DFT results

According to r2SCAN meta-GGA, strontium substituting for tantalum in anosovite-type Ta3N5 (4c site, 6-fold coordinated by nitrogen, average site–N distance 2.08 Å) (remark: this charge state isn't settled) has a strontium Bader net charge at a total defect charge of +1 of 1.53 e, a strontium Bader net charge at a total defect charge of 0 of 1.51 e and a strontium Bader net charge at a total defect charge of -3 of 1.46 e.